Computed values

Within r2SCAN+rVV10, atomic Cl adsorbed on bare cubic TaN(100), distorted (surface coverage 0.65 /nm²) (remark: this method missed its lab check; the thin slab distorts; the surface is metastable, as it has a lower form) is found to have an adsorption energy (negative if bound) of -4.56 eV and an adsorption energy (against half a free Cl2 molecule) of -3.26 eV. Within transition-state theory on HSE06-D3(BJ)//r2SCAN+rVV10, the reaction O-H* + Ru(C6H6)(chd) → O-Ru(C6H6)(chd·H)* (Ru(C6H6)(chd) = (benzene)(1,3-cyclohexadiene)ruthenium) at a full inhibitor layer of acetic acid (bound by AcOH + OH* → C2H3O2* + H2O; 3.4 per nm²) on amorphous SiO2 with 4.1 OH per nm² (1.45 nm² cell, gas at 10 Pa) (remark: not checked against measurements; a spectator ligand has slipped on or left its metal; one patch of a glass that a learned potential made; the product can fall back, so it assumes a further step that takes 1 s; the slab has a lower form; with estimated vibrations) is found to have a log10 of the net rate per site in s⁻¹, ignoring competing reactions (150 °C) of -27.5, a log10 of the net rate per site in s⁻¹, ignoring competing reactions (250 °C) of -23.5 and a log10 of the net rate per site in s⁻¹, ignoring competing reactions (350 °C) of -22.1. Within HSE06, LaNiPO in P4/nmm (r2SCAN-relaxed structure) is found to have a ballistic conductance per area (across the (001) plane) of 0.0389 ×10¹⁵ S/m², a ballistic conductance per area (across the (100) plane) of 0.551 ×10¹⁵ S/m², a ballistic conductance per area (across the (110) plane) of 0.501 ×10¹⁵ S/m², a ballistic conductance per area (across the (101) plane) of 0.495 ×10¹⁵ S/m² and a ballistic conductance per area (across the (111) plane) of 0.474 ×10¹⁵ S/m². Within PBEsol, Cl impurity at the Σ5 (310)[001] symmetric tilt grain boundary in face-centered cubic Cu (one segregated atom for every 0.81 nm² of boundary) (remark: the same calculation in r2SCAN missed its lab check) is found to have a segregation energy from a substitutional site in bulk Cu (negative if bound) (most stable site) of -1.10 eV.